DFT results

We ran r2SCAN+rVV10 on a surface N atom (bonded to 2 Si, and to Pt of the adsorbate; 0.3 Å below the adsorbate-free surface's top heavy atom) beside reacted Pt(MeCp)Me3 (split into C9H15Pt (on N and Si) and H (on N)) on bare (0001) face of beta-Si3N4 (at a coverage of 0.67/nm²) (remark: the surface is metastable, as it has a lower form; other products may be lower) and found that its shortest N–Si bond length is 1.67 Å, its longest N–Si bond is 1.69 Å and its N–Pt bond length to the adsorbate is 2.16 Å.